Calculated properties

Ta2TiVC4 [P2/m] by DFT-PBE → electronic DOS in a window of about ±0.2 eV centered on the Fermi energy 0.399 states/eV per atom
tungsten titanium silicide W3TiSi5 [Cm, monoclinic] by rev-vdW-DF2 → electronic DOS in a window of about ±0.2 eV centered on the Fermi energy 0.228 states/eV per atom
Ag2AuSn intermetallic [F-43m, cubic] by rSCAN → electronic DOS in a window of about ±0.2 eV centered on the Fermi energy 0.225 states/eV per atom, mean Fermi speed 11.03 10⁵ m/s
MoRu intermetallic [P-6m2, hexagonal], +2% uniaxial deformation along [11-20] by DFT (LDA) → electronic DOS in a window of about ±0.2 eV centered on the Fermi energy 0.934 states/eV per atom, mean Fermi speed 4.929 10⁵ m/s
TiZn [P-6m2] by PW91 → electronic DOS in a window of about ±0.2 eV centered on the Fermi energy 0.623 states/eV per atom, mean Fermi speed 3.614 10⁵ m/s
SrScIr4 [F-43m], +1.5% biaxial strain in the (001) plane by DFT-PBEsol → electronic DOS in a window of about ±0.2 eV centered on the Fermi energy 0.873 states/eV per atom, elastic strain energy 3.994 meV/atom, average in-plane stress (σxx + σyy)/2 (tensile > 0) 2.373 GPa
LiCu3 intermetallic [I4/mmm, tetragonal] by DFT-PBEsol → electronic DOS in a window of about ±0.2 eV centered on the Fermi energy 0.313 states/eV per atom, mean Fermi speed 8.734 10⁵ m/s
TaSiC2 [P3m1, trigonal] by AM05 → electronic DOS in a window of about ±0.2 eV centered on the Fermi energy 0.486 states/eV per atom, mean Fermi speed 3.314 10⁵ m/s
titanium zirconium niobium silicide TiZr2NbSi4 [Pmm2, orthorhombic] by DFT-PBE → electronic DOS in a window of about ±0.2 eV centered on the Fermi energy 0.533 states/eV per atom
magnesium mercury tin sulfide Mg2HgSn2S5 [I4/mmm, tetragonal], cell parameters taken from Mg2PbSn2S5 by SCAN → electronic DOS in a window of about ±0.2 eV centered on the Fermi energy 0.191 states/eV per atom
δ′-niobium nitride [P63/mmc, hexagonal] by PW91 → electronic DOS in a window of about ±0.2 eV centered on the Fermi energy 0.204 states/eV per atom, mean Fermi speed 4.519 10⁵ m/s
Re2S3Se [Cm, monoclinic] by DFT (LDA) → electronic DOS in a window of about ±0.2 eV centered on the Fermi energy 0.276 states/eV per atom
ScNbSi2 [Amm2] by DFT-PBEsol → electronic DOS in a window of about ±0.2 eV centered on the Fermi energy 0.708 states/eV per atom, mean Fermi speed 3.255 10⁵ m/s
tantalum tungsten carbide TaWC [P3m1, trigonal], cell parameters taken from TaNbC by DFT-r2SCAN → electronic DOS in a window of about ±0.2 eV centered on the Fermi energy 0.359 states/eV per atom, mean Fermi speed 6.520 10⁵ m/s
ruthenium nickel silicide RuNi3Si2 [P-3m1, trigonal] by DFT-PBE → electronic DOS in a window of about ±0.2 eV centered on the Fermi energy 0.589 states/eV per atom
Ag3Cu3Al2 intermetallic [R-3m, rhombohedral], biaxially strained by -2.4% in the (0001) plane by DFT-PBE (remark: doubtful: the k-mesh, or the interpolation on it, may be too coarse) → electronic DOS in a window of about ±0.2 eV centered on the Fermi energy 0.270 states/eV per atom
Pd5AuSn2 intermetallic [Amm2, orthorhombic] by DFT-PBE → electronic DOS in a window of about ±0.2 eV centered on the Fermi energy 0.375 states/eV per atom
CuAl intermetallic [P-6m2, hexagonal] by DFT (LDA) → electronic DOS in a window of about ±0.2 eV centered on the Fermi energy 0.222 states/eV per atom, mean Fermi speed 8.667 10⁵ m/s
BiVN2F2 [Cmmm], +4.5% shear strain between [001] and [100] by DFT (LDA) → electronic DOS in a window of about ±0.2 eV centered on the Fermi energy 0.461 states/eV per atom, spin polarisation near the Fermi level 41.15 %, maximum local spin moment 0.947 μ_B, elastic strain energy 6.589 meV/atom, shear component of the stress tensor 3.532 GPa
indium aluminum arsenide InAlAs2 [P-3m1, trigonal] by DFT-r2SCAN → electronic DOS in a window of about ±0.2 eV centered on the Fermi energy 0.323 states/eV per atom, mean Fermi speed 6.137 10⁵ m/s
TiWSn6 intermetallic [C2/m, monoclinic] by DFT-PBEsol → electronic DOS in a window of about ±0.2 eV centered on the Fermi energy 0.821 states/eV per atom, spin polarisation near the Fermi level 3.75 %, maximum local spin moment 0.237 μ_B
lithium osmium calcium oxide LiOsCa2O6 [Fm-3m, cubic] by WC → electronic DOS in a window of about ±0.2 eV centered on the Fermi energy 0.399 states/eV per atom
yttrium nickel carbide YNiC2 [Amm2, orthorhombic], biaxially strained by -3% in the (001) plane by LAK → electronic DOS in a window of about ±0.2 eV centered on the Fermi energy 0.317 states/eV per atom, mean Fermi speed 3.592 10⁵ m/s, elastic strain energy 22.00 meV/atom, average in-plane stress (σxx + σyy)/2 (tensile > 0) -9.857 GPa
SnGePb4 [P3m1, trigonal], at 1.5 GPa by PBE+D3(BJ) → electronic DOS in a window of about ±0.2 eV centered on the Fermi energy 0.206 states/eV per atom
AgIn intermetallic [Fd-3m, cubic] by DFT-PBEsol → electronic DOS in a window of about ±0.2 eV centered on the Fermi energy 0.386 states/eV per atom, mean Fermi speed 11.05 10⁵ m/s
TaMo2S5Se, sheet by vdW-DF-cx → electronic DOS in a window of about ±0.2 eV centered on the Fermi energy 0.339 states/eV per atom
Co2NiCu intermetallic [Imm2, orthorhombic], shear strain of +1.2% between the [100] and [010] directions by DFT-PBEsol → electronic DOS in a window of about ±0.2 eV centered on the Fermi energy 1.092 states/eV per atom, mean Fermi speed 2.563 10⁵ m/s, spin polarisation near the Fermi level -71.30 %, maximum local spin moment 1.627 μ_B, elastic strain energy 0.339 meV/atom, shear component of the stress tensor 0.856 GPa
lanthanum nickel silicide LaNi2Si [R-3m, rhombohedral] by SCAN → electronic DOS in a window of about ±0.2 eV centered on the Fermi energy 0.582 states/eV per atom, mean Fermi speed 4.743 10⁵ m/s
CoCu2 [I4/mmm] by DFT-PBE → electronic DOS in a window of about ±0.2 eV centered on the Fermi energy 0.798 states/eV per atom, mean Fermi speed 3.660 10⁵ m/s, spin polarisation near the Fermi level -62.34 %, maximum local spin moment 1.673 μ_B
GeSiBi2Cl2 [Pmm2, orthorhombic] by r²SCAN+D3(BJ) (remark: doubtful) → electronic DOS in a window of about ±0.2 eV centered on the Fermi energy 0.303 states/eV per atom
iridium molybdenum oxide IrMoO5 [Amm2, orthorhombic], biaxially strained by +2.4% in the (001) plane by DFT-PBEsol → electronic DOS in a window of about ±0.2 eV centered on the Fermi energy 0.303 states/eV per atom, elastic strain energy 23.33 meV/atom, average in-plane stress (σxx + σyy)/2 (tensile > 0) 12.01 GPa
In3Pb intermetallic [Cmmm, orthorhombic] by DFT-PBEsol → electronic DOS in a window of about ±0.2 eV centered on the Fermi energy 0.424 states/eV per atom, mean Fermi speed 11.12 10⁵ m/s, modulus of rigidity (Hill average) 6.41 GPa, aggregate Young's modulus Y (VRH) 18.35 GPa, ν_VRH 0.432, speed of sound (longitudinal, polycrystalline) 2.506 km/s